Simulation summary

rhombohedral Ni₃Pd₄ [R3̄m] | WC | net magnetic moment μ 0.50 μB/atom
In3NPAs [P3m1] | GGA-PBEsol (remark: without LO-TO splitting) | highest-frequency Γ mode without LO–TO splitting 486 1/cm
CuBiBr2I2 [P2/m], at 1.5 GPa | r2SCAN+rVV10 (remark: doubtful) | reciprocal of the direction-averaged inverse hole effective mass 0.972 m_e
tetragonal Co₄SmC₄ [P4₂/nmc] | GGA-PBE | ΔHf 0.18 eV per atom
HfTa3N4 [P-6m2] | MACE-MPA-0 (machine-learned potential) | ΔHf -1.28 eV per atom
monoclinic CuCoTe₄ [P2₁/c], -1.5% biaxial strain in the (001) plane | PW91 | average DOS within approximately ±0.4 eV of the Fermi level 0.446 states/eV per atom | strain-induced change in total energy 4.617 meV per atom | mean in-plane stress (negative in compression) -2.236 GPa
wurtzite ZnTe [P63mc] | LDA | elastic stiffness coefficient c33 95.20 GPa | elastic stiffness coefficient c44 17.11 GPa
D019 yttrium trialuminide [P6₃/mmc] | r²SCAN (remark: doubtful) | average DOS within approximately ±0.2 eV of the Fermi level 0.278 states/eV per atom
monoclinic ordered Zr₀.₂₅Ti₀.₇₅O₂ [P2] | GGA-PBEsol | lowest optical phonon frequency at Γ (imaginary shown as negative) 121.4 1/cm
monoclinic ordered Si₂.₅Ge₀.₅N₄ [Pm], -1.6% biaxial strain in the (100) plane | GFN1-xTB (tight binding) | reciprocal of the direction-averaged inverse hole effective mass 1.832 m_e | strain-induced change in total energy 6.193 meV per atom | mean in-plane stress (negative in compression) -5.451 GPa
rhombohedral tungsten disulfide | HSE06@PBE | theoretical minimum direct band gap 2.510 eV [measured: smallest direct gap 2.06 eV (3R, 77 K, A exciton transition energy, exciton binding not added)]
ZrSi3O8 [P-4m2] | GGA-PBE | density 4.122 g/cm^3 | mean NN distance 1.789 Å | length of lattice vector a 3.624 Å | c-axis length 9.308 Å | mean Si-site bond distance (CN = 6) 1.815 Å
trigonal Pb₂SnSi₃Ge₆ [P31m], -0.8% biaxial strain in the (0001) plane | MS2 | theoretical bandgap energy 0.00 eV
rhombohedral CdPb₃SSe₃ [R3m], +2% biaxial strain in the (0001) plane | GGA-PBE | theoretical bandgap energy 0.39 eV
monoclinic Sn₂In₂Cu [C2/c] | GGA-PBEsol | cell volume per atom 22.9 Å3/atom
Fe2CuNi5 [Pmmm] | EAM (force field) | cell volume per atom 11.2 Å3/atom
hexagonal SnTi₆Sb [P6̄m2], at 7.5 GPa | r²SCAN | cell volume per atom 16.8 Å3/atom
trigonal ordered Cs₀.₅K₀.₅I [P3̄m1] | HSE06@PBE | theoretical minimum direct band gap 4.663 eV
monoclinic ZnCd₃S₂Se₂ [Pm], +0.75% uniaxial strain along [010] | GGA-PBE | theoretical bandgap energy 0.64 eV
tetragonal AlZnMn₆C₂ [P4/mmm] | MACE-MPA-0 (machine-learned potential) | elastic stiffness coefficient c44 86.52 GPa
ReO3-type aluminium fluoride | GGA-PBEsol (remark: doubtful) | reciprocal of the direction-averaged inverse hole effective mass 2.625 m_e
hexagonal LiCNS [P6₃mc] | GGA-PBEsol | elastic stiffness coefficient c13 10.73 GPa | elastic stiffness coefficient c33 66.57 GPa | elastic stiffness coefficient c44 3.31 GPa | νH 0.360 | longitudinal sound velocity vl (polycrystalline) 4.147 km/s | vt (polycrystal) 1.938 km/s
PbCdSe2 [P-6m2] | PBE+D3(BJ) | density 5.933 g/cm^3 | mean NN distance 2.700 Å | length of lattice vector a 4.313 Å | c-axis length 16.59 Å | mean Se-site bond distance (CN = 3) 2.700 Å
wurtzite AlN [P63mc], +1.5% biaxial strain in the (0001) plane, other dimensions held | PET-OMAD-S+D3(BJ) (machine-learned potential) | strain-induced change in total energy 7.165 meV per atom | mean in-plane stress (negative in compression) 7.188 GPa